Simulation summary

DFT (r2SCAN) predicts that an O atom (neighbours Zn at 1.90 Å (which has 4 O), Ga at 1.95 Å (5 O), Zn at 1.98 Å (4 O), In at 2.32 Å (6 O)) in low-density amorphous InGaZnO4 (5.53 g/cm³) (quenched sample no. 1, free of defects) (remark: not checked against measurements; a learned potential made the glass) has an initial-state O 1s binding energy relative to the average for oxygen in the defect-free film of 0.27 eV.